Bi<sub>2</sub>AuK<sub>4</sub>Rb (space group R-3m) by DFT-PBEsol => volume 38 Å^3/atom